Simulation summary

r2SCAN predicts that SnNbS₂ (tin niobium sulfide) (space group P6₃/mmc) has a 5s-projected local density of states at the Fermi level per eV per tin atom of 0.10, a 5p-projected local density of states at the Fermi level per eV per tin atom of 0.27, a 4d-projected local density of states at the Fermi level per eV per niobium atom of 0.54 and a 3p-projected local density of states at the Fermi level per eV per sulfur atom of 0.085. r2SCAN gives YbNiSn (space group Pnma) a C11 of 126 GPa, a C12 of 38.6 GPa, a C13 of 61.3 GPa, a C22 of 146 GPa, a C23 of 78.4 GPa and a C33 of 126 GPa. r2SCAN gives lacunar spinel GaV₄Se₈ (space group F-43m) a shear modulus of 42.5 GPa, an elastic modulus of 106 GPa, a Poisson's ratio ν of 0.24, a crystallographic density Dx of 5.66 g/cc, a bulk modulus of elasticity of 68.3 GPa and a universal anisotropy factor AU of 0.13. r2SCAN gives Fe3Ge (space group Pm-3n) an avg. Bader vol. (Fe) of 11.4 Å³ and an avg. Bader vol. (Ge) of 15.3 Å³. r2SCAN gives Tl2BaP4O12 (space group I-4) a bulk-to-shear modulus ratio of 2.23, a vl of 3.02 km/s, a shear-wave speed cs of 1.60 km/s, a Debye-averaged speed of sound of 1.79 km/s, a θD of 209 K and a glass limit of κ_lat of 0.53 W m-1 K-1. r2SCAN predicts that InSnO₂ (indium tin oxide) (space group R-3m) has a mean Bader effective charge QB of In of 1.93 e, a mean Bader effective charge QB of Sn of 0.69 e and a mean Bader effective charge QB of O of -1.31 e. r2SCAN predicts that the V-Mn-Ru-Zn compound VMnRuZn (space group F-43m) has a g(EF) of 0.72 per eV per atom. r2SCAN shifted to the HSE06 gap predicts that ThAl₄C₄ (thorium aluminum carbide) (space group I4/m) has a refractive index in the long-wavelength limit of 3.29, an optical permittivity ε_opt of 10.9, an index of refraction n for 589 nm light of 3.28, a birefringence Δn at long wavelengths of 0.148, an optical anisotropy Δn (589 nm) of 0.057 and a direct absorption edge (α = 1 μm⁻¹) of 0.90 eV. r2SCAN+rVV10 gives C₁₂HNF₁₀ (space group C2) a NN H–N separation of 1.01 Å, a NN C–F separation of 1.33 Å and a NN C–N separation of 1.38 Å. r2SCAN+rVV10 predicts that K₂Mg₃S₄ (potassium magnesium sulfide) (space group P2/c) has a mh* (⊥ bc plane) of 0.85 mₑ, a hole effective mass along [010] of 2.8 mₑ and a hole effective mass along the c axis of 3.2 mₑ. r2SCAN+rVV10 predicts that Ba₂Sr₃CaTe₆ (barium strontium calcium telluride) (space group C2/m) has a formation energy of -2.02 eV atom⁻¹. r2SCAN gives the La-Ni compound La₇Ni₃ (space group P6₃mc) a NN La–Ni separation of 2.82 Å. r2SCAN predicts that Na₂HF (space group R-3m) has an absolute value of eQV_zz/h at the hydrogen nucleus of 0.0012 MHz, a highest zero-field quadrupole resonance frequency of the H nuclei of 0.0009 MHz, an electric field gradient Vzz at F of -0.27 ×10²¹ V/m² and an electric field gradient asymmetry η at the fluorine nucleus of 0.00. r2SCAN gives Sr₂Zn₇F₁₈ (strontium zinc fluoride) (space group P-1) an energy above hull (E_hull) of 21 meV per atom, a cohesive energy per atom of 4.04 eV atom⁻¹ and a crystallographic density Dx of 4.97 g/cc. r2SCAN predicts that Ca5Sn3H (space group I4/mcm) has an electric field gradient Vzz at H of 0.05 ×10²¹ V/m², an electric field gradient asymmetry η at the hydrogen nucleus of 0.00, an absolute value of eQV_zz/h at the hydrogen nucleus of 0.0036 MHz and a highest zero-field quadrupole resonance frequency of the H nuclei of 0.0027 MHz. r2SCAN predicts that the Y-Co-Bi compound Y₇Co₂Bi₂ (space group Imm2) has a Bi 6p electron count per atom (filled states) of 3.8 and a Bi 6p-band center vs. EF (occupied states) of -2.70 eV.